When tin in place of indium plus added hydrogen close to where amorphous Al2O3 meets the (001) surface of bixbyite-phase In2O3 (located in bixbyite-type In2O3 at a distance of 0.9 Å from interface 1) is calculated with DFT-HSE06 (remark: one site in one model; not checked against measurements), the binding energy (positive if bound) relative to interstitial H 7.3 Å into the bixbyite In2O3 (Fermi level at the VBM of bixbyite In2O3) is 0.06 eV, the binding energy (positive if bound) relative to interstitial H 7.3 Å into the bixbyite In2O3 (Fermi level at mid-gap of bixbyite In2O3) is 0.06 eV and the binding energy (positive if bound) relative to interstitial H 7.3 Å into the bixbyite In2O3 (Fermi level at the CBM of bixbyite In2O3) is 0.06 eV.